{"formula": "tetragonal scheelite bismuth orthovanadate", "case": "(001) slab, film 11.6 angstroms in thickness", "xc": "DFT (PBEsol)", "mean distance to the nearest neighbour [Å]": 1.822, "distance between the film's outermost nuclei [Å]": 10.40, "shortest distance between two atoms [Å]": 1.667}
{"formula": "3R-molybdenum(IV) selenide", "case": "nanosheet, number of layers: 2", "xc": "rev-vdW-DF2", "mean distance to the nearest neighbour [Å]": 2.538, "height between the outermost atoms [Å]": 9.855, "mean spacing of the layers [Å]": 6.503}
{"formula": "TaVN2", "sg": "Imm2", "case": "(100) surface, 5.7 Å film", "xc": "DFT (PBEsol)", "mean distance to the nearest neighbour [Å]": 2.014, "distance between the film's outermost nuclei [Å]": 4.192, "shortest distance between two atoms [Å]": 1.956}
{"formula": "Al2GaN4Y", "sg": "C2/m", "case": "(010) slab, film 6.1 angstroms in thickness", "xc": "DFT (r2SCAN)", "mean distance to the nearest neighbour [Å]": 1.901, "distance between the film's outermost nuclei [Å]": 6.155, "shortest distance between two atoms [Å]": 1.801}
{"formula": "CoFe3", "sg": "Immm", "case": "(010) slab, film 7.9 angstroms in thickness", "xc": "DFT (PBEsol)", "mean distance to the nearest neighbour [Å]": 2.392, "distance between the film's outermost nuclei [Å]": 5.946, "shortest distance between two atoms [Å]": 2.349}
{"formula": "B6Mg2Mn", "sg": "C2/m", "case": "(001) slab, film 18.4 angstroms in thickness", "xc": "DFT (PBEsol)", "mean distance to the nearest neighbour [Å]": 1.915, "distance between the film's outermost nuclei [Å]": 16.62, "shortest distance between two atoms [Å]": 1.618}
{"formula": "Ti2GaAl", "sg": "Pmmm", "case": "(110) surface, 6.9 Å film", "xc": "DFT (PBE)", "mean distance to the nearest neighbour [Å]": 2.768, "distance between the film's outermost nuclei [Å]": 4.856, "shortest distance between two atoms [Å]": 2.737}
{"formula": "1T-platinum(IV) selenide", "case": "nanosheet, number of layers: 2", "xc": "rVV10", "mean distance to the nearest neighbour [Å]": 2.567, "height between the outermost atoms [Å]": 8.015, "mean spacing of the layers [Å]": 5.326}
{"formula": "IMgPZn", "sg": "P3m1", "case": "(11-20) slab, film 6.4 angstroms in thickness", "xc": "DFT (PBEsol)", "mean distance to the nearest neighbour [Å]": 2.402, "distance between the film's outermost nuclei [Å]": 4.713, "shortest distance between two atoms [Å]": 2.188}
{"formula": "Mn3Sn", "sg": "P63/mmc", "case": "(0001) slab, film 8.6 angstroms in thickness", "xc": "DFT (PBE)", "mean distance to the nearest neighbour [Å]": 2.562, "distance between the film's outermost nuclei [Å]": 7.058, "shortest distance between two atoms [Å]": 2.455}
{"formula": "InN3ScY", "case": "(110)-oriented film, approximately 10 Å thick, with Ga on the outermost Y sites", "xc": "DFT (PBE)", "mean distance to the nearest neighbour [Å]": 2.160, "height between the outermost atoms [Å]": 7.108, "distance from a replaced site to the nearest atom of the rest of the film [Å]": 2.067}
{"formula": "CuTa", "sg": "P-6m2", "case": "(11-20) slab, film 8.4 angstroms in thickness", "xc": "DFT (PBE)", "mean distance to the nearest neighbour [Å]": 2.607, "distance between the film's outermost nuclei [Å]": 6.733, "shortest distance between two atoms [Å]": 2.540}
{"formula": "InSc2N3", "sg": "Immm", "case": "(010) surface, 9.1 Å film", "xc": "DFT (PBEsol)", "mean distance to the nearest neighbour [Å]": 2.210, "distance between the film's outermost nuclei [Å]": 6.851, "shortest distance between two atoms [Å]": 2.157}
{"formula": "Ga3AsSb2", "sg": "I-4m2", "case": "(100) surface, 6.3 Å film", "xc": "DFT (PBEsol)", "mean distance to the nearest neighbour [Å]": 2.555, "distance between the film's outermost nuclei [Å]": 4.858, "shortest distance between two atoms [Å]": 2.449}
{"formula": "CoO4Sb", "sg": "I-4m2", "case": "(100) slab, film 7.8 angstroms in thickness", "xc": "DFT (PBE)", "mean distance to the nearest neighbour [Å]": 1.915, "distance between the film's outermost nuclei [Å]": 6.443, "shortest distance between two atoms [Å]": 1.799}
{"formula": "zinc tin trioxide", "sg": "C2/m", "case": "(001) slab, film 12.0 angstroms in thickness", "xc": "DFT (PBE)", "mean distance to the nearest neighbour [Å]": 1.974, "distance between the film's outermost nuclei [Å]": 10.74, "shortest distance between two atoms [Å]": 1.896}
{"formula": "AuCoSi2", "sg": "Pmc21", "case": "(010) slab, film 12.0 angstroms in thickness", "xc": "DFT (PBE)", "mean distance to the nearest neighbour [Å]": 2.334, "distance between the film's outermost nuclei [Å]": 10.72, "shortest distance between two atoms [Å]": 2.242}
{"formula": "InLu2Pd2", "sg": "P4/mbm", "case": "(100) slab, film 7.6 angstroms in thickness", "xc": "DFT (r2SCAN)", "mean distance to the nearest neighbour [Å]": 2.819, "distance between the film's outermost nuclei [Å]": 6.034, "shortest distance between two atoms [Å]": 2.746}
{"formula": "tetragonal tin monophosphide", "case": "(110) slab, film 8.1 angstroms in thickness", "xc": "DFT (PBEsol)", "mean distance to the nearest neighbour [Å]": 2.624, "distance between the film's outermost nuclei [Å]": 5.489, "shortest distance between two atoms [Å]": 2.620}
{"formula": "Hg2PI", "sg": "R3m", "case": "sheet, 3 layers", "xc": "PBE+D3(BJ)", "mean distance to the nearest neighbour [Å]": 2.619, "height between the outermost atoms [Å]": 19.62, "mean spacing of the layers [Å]": 7.696}
{"formula": "Ge2MoSi4W2", "sg": "C2", "case": "(001) slab, film 13.4 angstroms in thickness", "xc": "DFT (PBE)", "mean distance to the nearest neighbour [Å]": 2.520, "distance between the film's outermost nuclei [Å]": 11.66, "shortest distance between two atoms [Å]": 2.425}
{"formula": "ordered Ga0.4Al0.6As", "sg": "R3m", "case": "(11-20) slab, film 4.1 angstroms in thickness", "xc": "DFT (PBE)", "mean distance to the nearest neighbour [Å]": 2.421, "distance between the film's outermost nuclei [Å]": 2.526, "shortest distance between two atoms [Å]": 2.414}
{"formula": "Ga4NiZn", "sg": "C2/m", "case": "(100) slab, film 13.3 angstroms in thickness", "xc": "DFT (PBEsol)", "mean distance to the nearest neighbour [Å]": 2.412, "distance between the film's outermost nuclei [Å]": 11.52, "shortest distance between two atoms [Å]": 2.328}
{"formula": "LuO3Y", "sg": "P-3m1", "case": "(11-20) slab, film 7.2 angstroms in thickness", "xc": "DFT (PBE)", "mean distance to the nearest neighbour [Å]": 2.140, "distance between the film's outermost nuclei [Å]": 5.819, "shortest distance between two atoms [Å]": 2.045}
{"formula": "ordered PdGe0.5Si0.5", "sg": "Pmn21", "case": "(100) slab, film 7.0 angstroms in thickness", "xc": "DFT (PBEsol)", "mean distance to the nearest neighbour [Å]": 2.408, "distance between the film's outermost nuclei [Å]": 5.261, "shortest distance between two atoms [Å]": 2.344}
{"formula": "AgCs2F6Y", "sg": "Fm-3m", "case": "(110) slab, film 13.3 angstroms in thickness", "xc": "DFT (r2SCAN)", "mean distance to the nearest neighbour [Å]": 2.364, "distance between the film's outermost nuclei [Å]": 12.32, "shortest distance between two atoms [Å]": 2.095}
{"formula": "6H-cadmium(II) iodide", "sg": "P3m1", "case": "nanosheet, number of layers: 4", "xc": "PBE+D3(BJ)", "mean distance to the nearest neighbour [Å]": 2.998, "height between the outermost atoms [Å]": 24.08, "mean spacing of the layers [Å]": 6.870}
{"formula": "V3CN2", "sg": "P-3m1", "case": "(10-10) surface, 5.1 Å film", "xc": "DFT (PBE)", "mean distance to the nearest neighbour [Å]": 1.873, "distance between the film's outermost nuclei [Å]": 4.116, "shortest distance between two atoms [Å]": 1.811}
{"formula": "NiSi2Ti", "sg": "Pmn21", "case": "(100) slab, film 3.8 angstroms in thickness", "xc": "DFT (PBE)", "mean distance to the nearest neighbour [Å]": 2.380, "distance between the film's outermost nuclei [Å]": 2.291, "shortest distance between two atoms [Å]": 2.293}
{"formula": "carborundum", "sg": "P63/mmc", "case": "(11-20) slab, film 4.3 angstroms in thickness", "xc": "DFT (PBEsol)", "mean distance to the nearest neighbour [Å]": 1.892, "distance between the film's outermost nuclei [Å]": 3.022, "shortest distance between two atoms [Å]": 1.862}
{"formula": "Fe2Co5", "sg": "C2/m", "case": "(100) surface, 8.1 Å film", "xc": "DFT (PBEsol)", "mean distance to the nearest neighbour [Å]": 2.372, "distance between the film's outermost nuclei [Å]": 7.314, "shortest distance between two atoms [Å]": 2.331}
{"formula": "nickel monotelluride", "case": "(10-10)-oriented film, approximately 10 Å thick, with Se on the outermost Te sites", "xc": "DFT (PBEsol)", "mean distance to the nearest neighbour [Å]": 2.534, "height between the outermost atoms [Å]": 8.555, "distance from a replaced site to the nearest atom of the rest of the film [Å]": 2.533}